Simulation summary

α-cristobalite SiO2(101) with 4.9 single silanols per nm², etch step (*O)SiF2(CH3) + H2O(g) → *OH + SiF2(CH3)(OH)(g) (H2O breaking the last Si-O back bond), 1.63 nm² cell | RPBE//r2SCAN+rVV10 (remark: r2SCAN+rVV10 missed its lab check on barriers) | activation barrier (from the adsorbed state): 1.54 eV | transition-state energy (relative to the separated reactants): 1.30 eV | reverse barrier (from the adsorbed products): 1.48 eV
Mg-doped BaZrO3 perovskite (1 Mg replacing Ba per 8 f.u.), stress-free, space group Amm2, pseudocubic axes a ≤ b ≤ c | PBEsol on r2SCAN+rVV10 geometries (remark: this method missed its lab check) | optical permittivity along a: 4.84 | optical permittivity along b: 4.83 | optical permittivity along c: 4.83
amorphous ternary oxide containing gallium and zinc in a mole ratio of 1 to 5, O atom (neighbours Ga at 1.79 Å (which has 4 O), Zn at 1.91 Å (4 O), Zn at 1.93 Å (4 O); 2.53 Å from the defect) at interstitial H (charge -1; as H on metal; nearest metals Zn at 1.6 Å, Zn at 1.7 Å, Zn at 2.5 Å, Zn at 3.0 Å and Ga at 3.0 Å) | HSE06 on r2SCAN geometries (remark: such values missed their lab check; a learned potential made the glass; usually not the lowest form at this charge; includes a lasting rearrangement of the glass) | quadrupole coupling C_Q of ¹⁷O: 4.85 MHz | field-gradient asymmetry η: 0.28
HfO2/SiO2 on s-Si0.75Ge0.25(001) (pseudomorphic to Si), O atom (bonded to 2 Si at 1.64 Å with an angle of 138°; 2.5 Å from the defect's centre; 0.1 Å into the Si0.75Ge0.25 from the Si0.75Ge0.25/SiO2 interface at the channel's lower face) at interstitial H (charge 0; spin moment 1 μB; 1.4 Å into the amorphous SiO2 from the Si0.75Ge0.25/SiO2 interface at the channel's lower face) in a stack | PBEsol ΔSCF on HSE06 geometries (remark: atoms' shifts narrowly missed their lab check; one small model of the interface; the alloy is an ordered stand-in; includes this model's interface dipole) | initial-state part of the O 1s shift (relative to the mean line inside the amorphous SiO2 on the channel's upper face without the defect): -0.10 eV | final-state (screening) part of the O 1s shift (relative to the mean line inside the amorphous SiO2 on the channel's upper face without the defect): -1.06 eV